Computed values

bare NiSi(010), in the setting Pnma, whose b is the shortest axis, surface Ni atom (bonded to H and 4 Si, and to B of the adsorbate; 0.3 Å above the adsorbate-free surface's top heavy atom; one of 2 alike) beside intact adsorbed B2H6, coverage 0.89 per nm² | PBEsol ΔSCF on r²SCAN+rVV10 geometries (remark: its lab check passed, but had no case like this; the thin slab distorts; the surface is metastable, as it has a lower form; its calibration, in a metal, may not carry over; at best metastable, as a reacted form is lower; a bond of the surface opens) | Ni 2p3/2 XPS peak position on a Fermi-referenced binding-energy scale calibrated with one measured line 852.97 eV
Pca2_1 HfO2:Mo with 12.5% Mo and 6.25% charge-compensating vacancies, both on the cation sublattice, zero stress, single Hf26Mo4O64 SQS, homogeneous polarization switching via Pbcm, O ions crossing the cation planes | r²SCAN+rVV10 | cell volume per cation at the saddle point 32.48 Å³ | calculated energy band gap (at the transition state) 2.24 eV
gaseous SeOF3, name: trifluorooxoselenium | ωB97M-V//ωB97X-D3(BJ) | cation relaxation energy (E_relaxed − E_neutral geometry) -2.03 eV | energy of the relaxed anion relative to the anion at the neutral geometry -1.05 eV
near-interface dangling-bond defect on a Si atom bonded to three O atoms, in SiO2 on (001) silicon (model 2), 2.6 Å into the amorphous SiO2 from interface 1, total charge 0, reaction: Si-H + H2O → Si-OH + H2 | HISS (remark: one path at one site in one model; the products have a lower arrangement; not checked against measurements) | activation energy for the reverse reaction, Ea,r 2.71 eV | reaction energy -0.77 eV
CFC(O)O adsorbed on Ru(0001) | rev-vdW-DF2 | shortest O-Ru distance (adsorbate O, surface Ru) 2.00 Å | shortest C-Ru distance (adsorbate C, surface Ru) 2.08 Å | longest O-C bond length in the adsorbate 1.34 Å | intramolecular C–C bond length of the adsorbed species 1.51 Å | intramolecular C–F bond length of the adsorbed species 1.42 Å
diamond cubic Si in Fd-3m, N on Si's site, in its lowest form at each charge | hybrid DFT (HSE06) | change in charged-state formation energy at EF = VBM, q = -1, hydrostatic ΔV/V = -1.5% -207 meV | change in charged-state formation energy at EF = VBM, q = -1, hydrostatic ΔV/V = +1.5% 195 meV | ΔEf at -2% biaxial strain in the (001) plane, lowest-energy defect orientation, q = -1, EF = E_VBM -517 meV | ΔEf at +2% biaxial strain in the (001) plane, lowest-energy defect orientation, q = -1, EF = E_VBM 113 meV | formation enthalpy change of the defect in charge state -1 with uniaxial loading along [110] to -1% strain, preferred orientation, Fermi energy at the valence-band edge -231 meV | formation enthalpy change of the defect in charge state -1 with uniaxial loading along [110] to +1% strain, preferred orientation, Fermi energy at the valence-band edge -46 meV
gas-phase dissociative electron attachment e⁻ + TeMe(CF3) → TeMe⁻ + CF3 | B2GP-PLYP-D3(BJ)//ωB97X-D3(BJ) (remark: not checked against measurements) | thermodynamic threshold energy at 0 K 0.56 eV
amorphous InGaZnO4, Ga atom (bonded to 4 O; 3.18 Å from the defect) at an O vacancy holding one H (charge +1; as H on metal; the missing O was bonded to 2 Ga and 1 Zn; nearest metals Zn at 2.2 Å, Ga at 2.2 Å, Ga at 2.4 Å, Zn at 2.8 Å and Ga at 3.2 Å) | HSE06 on r²SCAN geometries (remark: such values missed their lab check; a learned potential made the glass) | ⁷¹Ga C_Q -18.9 MHz